Simulation summary

* Ag2NiCr2Se6 (No. 12): HSE06 calculated E_g 0.00 eV
* Mn3FeSn2(PO4)6 (No. 1): r2SCAN+U calculated E_g 0.38 eV
* TlPbBr3 (No. 161): HSE06 calculated E_g 3.34 eV
* NaCo2F5 (Cmcm): r2SCAN+U calculated E_g 4.12 eV